First-principles data

formula; space group; theory; result
NbRuIr2; P4/mmm; DFT (r2SCAN); "rigidity modulus 186 GPa; elastic modulus (E) 467 GPa; lateral contraction ratio ν 0.26; mass per unit volume 16.3 g/cc; bulk modulus −V(∂P/∂V) 323 GPa; elastic anisotropy (universal index) 0.68"
SrCuAl2; Cmcm; DFT (r2SCAN); "PDOS(EF) of strontium 4d orbitals per eV per atom of Sr 0.52; PDOS(EF) of copper 3d orbitals per eV per atom of Cu 0.078; PDOS(EF) of aluminum 3p orbitals per eV per atom of Al 0.39"